Computed values

Q: What does B3LYP-D4/C-PCM give for the intermediate in the aqueous cleavage of the Si-O bond of Si(CH3)2-O in the ring Si(CH3)2O(SiH2O)2 (a cluster model of a low-k organosilicate) by F⁻ (3 further explicit waters, etchant at 1 mol/L, associative path; at this point: adduct)?
A: The Si–O_LG distance (LG: leaving group) is 1.688 Å, the Si–F bond distance (new bond) is 2.009 Å and the entering group–reaction centre–leaving group bond angle is 82 deg.